First-principles data

Within r2SCAN, Nb8Pd (space group Fmmm) is found to have an elastic constant (C44) of 52.2 GPa, an elastic constant (C55) of 70.3 GPa and an elastic constant (C66) of 41.4 GPa.

Sc2Mn3Ru (space group C2/m) was studied in r2SCAN, where its elastic constant (C11) equals 142 GPa, its elastic constant (C12) equals 60.2 GPa, its elastic constant (C13) equals 73.0 GPa, its elastic constant (C22) equals 166 GPa, its elastic constant (C23) equals 47.5 GPa and its elastic constant (C33) equals 200 GPa.

Pd25Ge9 (space group P-3) was studied in r2SCAN, where its elastic constant (C15) equals 5.0 GPa.

Ni2(O3)(SO4) (space group Pmn21) was studied in r2SCAN+U, where its elastic constant (C11) equals 208 GPa, its elastic constant (C12) equals 70.7 GPa, its elastic constant (C13) equals 59.3 GPa, its elastic constant (C22) equals 123 GPa, its elastic constant (C23) equals 65.7 GPa and its elastic constant (C33) equals 153 GPa.

Within r2SCAN, SrPt2Al5 (space group Immm) is found to have an elastic constant (C44) of 46.6 GPa, an elastic constant (C55) of 52.9 GPa and an elastic constant (C66) of 68.3 GPa.

Within r2SCAN, ordered Zr2.5Ti0.5Zn2 (space group P4/mmm) is found to have an elastic constant (C11) of 140 GPa, an elastic constant (C12) of 90.0 GPa, an elastic constant (C13) of 94.7 GPa, an elastic constant (C33) of 135 GPa, an elastic constant (C44) of 64.3 GPa and an elastic constant (C66) of 58.3 GPa.

Ca2InVO6 (space group P21/c) was studied in r2SCAN, where its elastic constant (C11) equals 263 GPa, its elastic constant (C12) equals 130 GPa, its elastic constant (C13) equals 105 GPa, its elastic constant (C22) equals 287 GPa, its elastic constant (C23) equals 107 GPa and its elastic constant (C33) equals 290 GPa.

Within r2SCAN+rVV10, C8H6Br2Cu2N4 (space group P21/c) is found to have an elastic constant (C44) of 12.4 GPa, an elastic constant (C55) of 9.1 GPa, an elastic constant (C66) of 22.0 GPa, an elastic constant (C15) of -3.5 GPa, an elastic constant (C25) of -0.6 GPa and an elastic constant (C35) of -6.0 GPa.

Within r2SCAN, Nb3BP (space group Cmcm) is found to have an elastic constant (C11) of 366 GPa, an elastic constant (C12) of 151 GPa, an elastic constant (C13) of 131 GPa, an elastic constant (C22) of 255 GPa, an elastic constant (C23) of 170 GPa and an elastic constant (C33) of 395 GPa.

Within r2SCAN, PrPd2Ga (space group Pnma) is found to have an elastic constant (C11) of 129 GPa, an elastic constant (C12) of 99.3 GPa, an elastic constant (C13) of 84.6 GPa, an elastic constant (C22) of 177 GPa, an elastic constant (C23) of 80.3 GPa and an elastic constant (C33) of 139 GPa.

Within r2SCAN+rVV10, BiInSe3 (space group Pnma) is found to have an elastic constant (C11) of 51.2 GPa, an elastic constant (C12) of 25.8 GPa, an elastic constant (C13) of 28.0 GPa, an elastic constant (C22) of 74.2 GPa, an elastic constant (C23) of 19.5 GPa and an elastic constant (C33) of 50.5 GPa.

Within r2SCAN, LaPt2Zn4 (space group P42/mnm) is found to have an elastic constant (C11) of 132 GPa, an elastic constant (C12) of 96.9 GPa, an elastic constant (C13) of 99.7 GPa, an elastic constant (C33) of 169 GPa, an elastic constant (C44) of 29.7 GPa and an elastic constant (C66) of 35.4 GPa.

PdPt3B2 (space group Pm) was studied in r2SCAN, where its elastic constant (C44) equals 46.7 GPa, its elastic constant (C55) equals 118 GPa, its elastic constant (C66) equals 60.9 GPa, its elastic constant (C15) equals 15.4 GPa, its elastic constant (C25) equals 9.2 GPa and its elastic constant (C35) equals 15.1 GPa.

Within r2SCAN+U, CaNi2O4 (space group P2/c) is found to have an elastic constant (C44) of 40.1 GPa, an elastic constant (C55) of 29.5 GPa, an elastic constant (C66) of 86.3 GPa, an elastic constant (C15) of 3.3 GPa, an elastic constant (C25) of 2.6 GPa and an elastic constant (C35) of 6.1 GPa.

Within r2SCAN+rVV10, Ni2CuBi4 (space group Cmcm) is found to have an elastic constant (C44) of 5.8 GPa, an elastic constant (C55) of 10.3 GPa and an elastic constant (C66) of 0.2 GPa.

MgBeSi2As4 (space group I-4) was studied in r2SCAN, where its elastic constant (C16) equals -0.1 GPa.

AuSn (space group P21/m) was studied in r2SCAN, where its elastic constant (C46) equals -5.9 GPa.

MgP2 (space group P21/c) was studied in r2SCAN, where its elastic constant (C11) equals 88.2 GPa, its elastic constant (C12) equals 44.9 GPa, its elastic constant (C13) equals 41.7 GPa, its elastic constant (C22) equals 83.2 GPa, its elastic constant (C23) equals 24.8 GPa and its elastic constant (C33) equals 101 GPa.

La5Ag4Sn (space group P4/mmm) was studied in r2SCAN, where its elastic constant (C11) equals 59.3 GPa, its elastic constant (C12) equals 50.4 GPa, its elastic constant (C13) equals 50.1 GPa, its elastic constant (C33) equals 68.9 GPa, its elastic constant (C44) equals 21.6 GPa and its elastic constant (C66) equals 19.6 GPa.

Within r2SCAN+rVV10, Cu2HgSiTe3S (space group Cm) is found to have an elastic constant (C11) of 90.4 GPa, an elastic constant (C12) of 29.4 GPa, an elastic constant (C13) of 51.0 GPa, an elastic constant (C22) of 107 GPa, an elastic constant (C23) of 50.3 GPa and an elastic constant (C33) of 77.8 GPa.

Within r2SCAN, Tm2Co3Si5 (space group C2/c) is found to have an elastic constant (C46) of -6.5 GPa.

Within r2SCAN, YFe2GeC (space group Cmcm) is found to have an elastic constant (C44) of 63.5 GPa, an elastic constant (C55) of 110 GPa and an elastic constant (C66) of 72.0 GPa.

Within r2SCAN, Pd2CuAl3 (space group P-3m1) is found to have an elastic constant (C11) of 269 GPa, an elastic constant (C12) of 116 GPa, an elastic constant (C13) of 94.7 GPa, an elastic constant (C33) of 297 GPa, an elastic constant (C44) of 51.2 GPa and an elastic constant (C14) of 32.8 GPa.

Within r2SCAN, ordered ZnSe0.8S0.2 (space group R3m) is found to have an elastic constant (C11) of 117 GPa, an elastic constant (C12) of 46.6 GPa, an elastic constant (C13) of 39.0 GPa, an elastic constant (C33) of 125 GPa, an elastic constant (C44) of 27.0 GPa and an elastic constant (C14) of -11.2 GPa.

Within r2SCAN+rVV10, La2Y3ScTe6 (space group C2/m) is found to have an elastic constant (C46) of -14.2 GPa.

Within r2SCAN, Mg2CrPd9 (space group P4/mmm) is found to have an elastic constant (C11) of 187 GPa, an elastic constant (C12) of 134 GPa, an elastic constant (C13) of 133 GPa, an elastic constant (C33) of 186 GPa, an elastic constant (C44) of 75.1 GPa and an elastic constant (C66) of 71.1 GPa.

Within r2SCAN, Sr2IrZn2 (space group C2/m) is found to have an elastic constant (C11) of 57.4 GPa, an elastic constant (C12) of 27.0 GPa, an elastic constant (C13) of 23.9 GPa, an elastic constant (C22) of 73.5 GPa, an elastic constant (C23) of 40.6 GPa and an elastic constant (C33) of 81.7 GPa.

Within r2SCAN, CaGaF6 (space group Fm-3m) is found to have an elastic constant (C11) of 136 GPa, an elastic constant (C12) of 22.6 GPa and an elastic constant (C44) of 3.4 GPa.

Within r2SCAN, Ta5Mo4Rh (space group P4/mmm) is found to have an elastic constant (C11) of 391 GPa, an elastic constant (C12) of 187 GPa, an elastic constant (C13) of 157 GPa, an elastic constant (C33) of 410 GPa, an elastic constant (C44) of 62.0 GPa and an elastic constant (C66) of 70.8 GPa.

La2FeGe4 (space group Amm2) was studied in r2SCAN, where its elastic constant (C44) equals 47.6 GPa, its elastic constant (C55) equals 55.5 GPa and its elastic constant (C66) equals 45.9 GPa.

SrPdAs (space group I41md) was studied in r2SCAN, where its elastic constant (C11) equals 109 GPa, its elastic constant (C12) equals 42.7 GPa, its elastic constant (C13) equals 57.5 GPa, its elastic constant (C33) equals 146 GPa, its elastic constant (C44) equals 32.2 GPa and its elastic constant (C66) equals 31.2 GPa.

Within r2SCAN, RhZn5 (space group Immm) is found to have an elastic constant (C11) of 212 GPa, an elastic constant (C12) of 72.6 GPa, an elastic constant (C13) of 116 GPa, an elastic constant (C22) of 282 GPa, an elastic constant (C23) of 52.1 GPa and an elastic constant (C33) of 241 GPa.